First-principles data

Task: estimate the r²SCAN+rVV10//PBE0-D3(BJ) result for the gas-phase reaction SiH3OH → SiHOH + H2 (remark: not checked against measurements).
Answer: reaction enthalpy at 298 K 198.8 kJ/mol

Q: What does CCSD(T)//PBE0-D3(BJ) give for the gas-phase reaction GeH3(NEt2) → GeH2 + HNEt2 (remark: not checked against measurements)?
A: The reaction enthalpy at 298 K is 143.6 kJ/mol.

Q: What does CCSD(T)//PBE0-D3(BJ) give for the gas-phase reaction B(iPr)Cl2 → BHCl2 + propene (remark: not checked against measurements)?
A: The reaction enthalpy at 298 K is 126.2 kJ/mol.

Task: estimate the ωB97M(2)//PBE0-D3(BJ) result for the gas-phase reaction SiHF3 → SiF2 + HF (remark: not checked against measurements).
Answer: reaction enthalpy at 298 K 281.7 kJ/mol

Q: What does r²SCAN+rVV10//PBE0-D3(BJ) give for the gas-phase reaction Al(N(CH3)2)2(iPr-amd) → Al(CH3CH(CH3)NC(CH3)NCHCH3)(N(CH3)2)2 + CH3 (iPr-amd: N,N'-diisopropylacetamidinate) (remark: not checked against measurements)?
A: The reaction enthalpy at 298 K is 284.0 kJ/mol.

Q: What does r²SCAN+rVV10//PBE0-D3(BJ) give for the gas-phase reaction Al(CH3O)Cl2 → Al(CH3O)Cl + Cl (remark: not checked against measurements)?
A: The reaction enthalpy at 298 K is 481.2 kJ/mol.

Task: estimate the ωB97M(2)//PBE0-D3(BJ) result for the gas-phase reaction InCl3 + H2O → InCl2(OH) + HCl (remark: not checked against measurements).
Answer: reaction enthalpy at 298 K 75.7 kJ/mol

Q: What does ωB97M-V//PBE0-D3(BJ) give for the gas-phase reaction IrCp(cod) + H2 → IrH(cod) + CpH (cod: 1,5-cyclooctadiene) (remark: not checked against measurements)?
A: The reaction enthalpy at 298 K is 241.4 kJ/mol, the Gibbs energy of reaction at 298 K and 1 bar is 221 kJ/mol, the Gibbs energy of reaction at 500 K and 1 bar is 207 kJ/mol and the Gibbs energy of reaction at 700 K and 1 bar is 194 kJ/mol.

Q: What does ωB97M-V//PBE0-D3(BJ) give for the gas-phase reaction Mn(iPr-amd)2 + HF → MnF(iPr-amd) + HiPr-amd (iPr-amd: N,N'-diisopropylacetamidinato) (remark: not checked against measurements)?
A: The reaction enthalpy at 298 K is -0.9 kJ/mol, the Gibbs energy of reaction at 298 K and 1 bar is -18 kJ/mol, the Gibbs energy of reaction at 500 K and 1 bar is -32 kJ/mol and the Gibbs energy of reaction at 700 K and 1 bar is -45 kJ/mol.

Q: What does PBE0-D3(BJ) give for the gas-phase reaction Ti(NEtMe)4 + H2S → Ti(NEtMe)3(SH) + HNEtMe (remark: not checked against measurements)?
A: The reaction enthalpy at 298 K is -45.9 kJ/mol and the reaction entropy at 298 K and 1 bar is 28 J/(mol K).

Q: What does PBE0-D3(BJ) give for the gas-phase reaction AlEt3 + H2S → AlEt2(SH) + C2H6 (remark: not checked against measurements)?
A: The reaction enthalpy at 298 K is -134.9 kJ/mol and the reaction entropy at 298 K and 1 bar is -4 J/(mol K).

Task: estimate the ωB97M-V//PBE0-D3(BJ) result for the gas-phase reaction Te(OtBu)2 → Te(OH)(OtBu) + Me2C=CH2 (remark: not checked against measurements).
Answer: reaction enthalpy at 298 K 69.4 kJ/mol, Gibbs energy of reaction at 298 K and 1 bar 11 kJ/mol, Gibbs energy of reaction at 500 K and 1 bar -31 kJ/mol and Gibbs energy of reaction at 700 K and 1 bar -72 kJ/mol

Q: What does CCSD(T)//PBE0-D3(BJ) give for the gas-phase reaction TaCp(CO)4 → Ta(CO)4 + Cp (remark: not checked against measurements)?
A: The reaction enthalpy at 298 K is 525.4 kJ/mol.

Q: What does rev-vdW-DF2//PBE0-D3(BJ) give for the gas-phase reaction CH3CH2NHCH3 → CH3NHCH2 + CH3?
A: The reaction enthalpy at 298 K is 328.9 kJ/mol.

Q: What does r²SCAN-D4//ωB97X-D3(BJ) give for the gas-phase reaction MoO2Br2 + Si(OH)(CH3)(OSiH3)2 → MoO(OSi(CH3)(OSiH3)2)(OH)Br2 (second reactant: a molecular model of a silanol beside a methyl; surface modeled: a low-k organosilicate) (remark: not checked against measurements; the new group bends back onto the metal, which a surface may not allow)?
A: The reaction enthalpy at 298 K is -30.9 kJ/mol.

Task: estimate the ωB97M(2)//PBE0-D3(BJ) result for the gas-phase reaction GaCl2(NEt2) → GaHCl2 + EtN=CHMe (remark: not checked against measurements).
Answer: reaction enthalpy at 298 K 114.4 kJ/mol

Task: estimate the PBE0-D3(BJ) result for the gas-phase reaction Ru(EtCp)2 → Ru(cyclo[C(CH2)CHCHCHCH])(EtCp) + CH3 (remark: not checked against measurements).
Answer: reaction enthalpy at 298 K 328.5 kJ/mol and reaction entropy at 298 K and 1 bar 178 J/(mol K)

Q: What does PBE0-D3(BJ) give for the gas-phase reaction In(OtBu) → In(OH) + Me2C=CH2 (remark: not checked against measurements)?
A: The reaction enthalpy at 298 K is 65.5 kJ/mol and the reaction entropy at 298 K and 1 bar is 164 J/(mol K).

Q: What does PW6B95-D3(BJ)//ωB97X-D3(BJ) give for the gas-phase reaction HfCp2Cl2 + Si(OH)2(OSiH3)2 → Hf(OSi(OH)(OSiH3)2)Cp2Cl + HCl (second reactant: a molecular model of a geminal silanol; surface modeled: silica) (remark: not checked against measurements)?
A: The reaction enthalpy at 298 K is -4.1 kJ/mol.

Task: estimate the PW6B95-D3(BJ)//ωB97X-D3(BJ) result for the vapor-phase oxidative addition (OA) step Pt(CH$_{3}$)$_{2}$(CO)$_{2}$ + NH$_{3}$ → PtH(CH$_{3}$)$_{2}$(NH$_{2}$)(CO)$_{2}$ (remark: the same calculation in ωB97M-V missed its lab check on transition metals' reaction enthalpies).
Answer: reaction enthalpy at 298 K 172.7 kJ/mol

Task: estimate the ωB97M(2)//PBE0-D3(BJ) result for the gas-phase reaction InCl3 + HF → InFCl2 + HCl (remark: not checked against measurements).
Answer: reaction enthalpy at 298 K 52.9 kJ/mol

Q: What does r²SCAN-D4//ωB97X-D3(BJ) give for the gas-phase ligand-exchange reaction BBr$_{3}$ + Si$_{2}$H$_{6}$ → BHBr$_{2}$ + SiH$_{3}$SiH$_{2}$Br (remark: not checked against measurements)?
A: The reaction enthalpy at 298 K is -19.4 kJ/mol.

Task: estimate the ωB97M(2)//PBE0-D3(BJ) result for the gas-phase reaction MoOF → MoF + O (remark: not checked against measurements).
Answer: reaction enthalpy at 298 K 656.9 kJ/mol

Q: What does ωB97M(2)//PBE0-D3(BJ) give for the gas-phase reaction ZnMe(OiPr) → ZnMe(OH) + propene (remark: not checked against measurements)?
A: The reaction enthalpy at 298 K is 57.9 kJ/mol.